Formula, Symmetry, Case, Method, Remark, Result
PtAl2, Fm-3m, "Mg on Al's site, rich limits set by the pure elements or spontaneous vacancies, ignoring other compounds", optB86b-vdW on r2SCAN geometries, not checked against measurements, "solution energy of Mg under Pt-rich conditions, relative to bulk Mg -0.87 eV; solution energy of Mg under Al-rich conditions, relative to bulk Mg 0.46 eV"
W2N, I41/amd, "free-standing 0.75 nm thick (101) film, 12 atomic layers, both faces W-terminated and cut 0.94 Å above the next N/W layer, 300 K, current along [010]", RPBE on rescaled r2SCAN geometries, not checked against measurements; functionals differ widely on its moments, ballistic conductance per unit width for a Fermi level shift of -0.2 eV 4.78 G₀/nm; ballistic conductance per unit width for a Fermi level shift of -0.1 eV 5.06 G₀/nm; ballistic conductance per unit width for a Fermi level shift of +0.1 eV 5.48 G₀/nm; ballistic conductance per unit width for a Fermi level shift of +0.2 eV 3.98 G₀/nm
amorphous oxide of In and Zn in the atomic ratio 1:1, -, "O atom (neighbours In at 2.04 Å (which has 5 O), In at 2.12 Å (5 O), In at 2.27 Å (6 O); 3.03 Å from the defect) at an O vacancy (charge +2; the missing O was bonded to 4 In; nearest metals In at 2.6 Å, In at 2.7 Å, In at 2.7 Å, In at 2.8 Å and Zn at 3.4 Å), 1 eV broadening, energy scale calibrated to ZnO's measured peak", LAK with a full core hole on r2SCAN geometries, not checked against measurements; a learned potential made the glass; includes a lasting rearrangement of the glass, oxygen K-edge photoabsorption cross section at peak 1 of 3 0.89 Mb; O K-edge absorption cross section at the 2nd of 3 peaks 0.62 Mb; O K-edge XANES peak cross-section (peak 3 of 3) 0.62 Mb
Co atom adsorbed on the surface of a freestanding 1T-SnS2 monolayer, -, -, r2SCAN+rVV10, -, q at EF = E_VBM + Eg/2 1 e
zinc-blende gallium(III) phosphide, F-43m, "antisite Ga on the P sublattice, charge 0, spin 1, about C3v symmetry, nucleus: P with 4 Ga at 2.36 to 2.37 Å, 3.86 Å from the atom with the most spin, mean of 6 alike", DD-PBE0 on HSE06 geometries, the ground state is unsure, spin-up minus spin-down electron count in the atom's Voronoi cell 0.066 electrons
protolytic elimination of HF from InCl2F + HCl to form InCl3 in the gas phase, -, -, ωB97X-D3(BJ), -, "reaction entropy ΔSr (298 K, 1 bar) -13.3 J/(mol K); zero-point energy correction to the reaction enthalpy 4.9 kJ mol⁻¹"
symmetric-dimer (2×1) reconstruction of bare diamond(100), -, "etch step NF3(g) → F (on 1 C) + NF2 (near the surface, with no covalent bond to it) (NF3 breaking its N-F bond), 1.01 nm² cell", RPBE//r2SCAN+rVV10, not checked against measurements; a structure isn't fully relaxed; its electronic state is in doubt; r2SCAN+rVV10's magnetism here may be an artefact, reverse barrier 1.91 eV
reaction Ir(cod)(Cp)* → Ir(cod)* + (Cp)* on Ir(111) precovered with 7.4 O per nm², -, "1.61 nm² cell, cod: 1,5-cyclooctadiene", r2SCAN+rVV10//rev-vdW-DF2, the same calculation in rev-vdW-DF2 missed its lab check on clean surfaces' barriers; any barrier to entering the layer is left out; DFT didn't follow the whole path, TS energy vs. gas-phase reactant 0.04 eV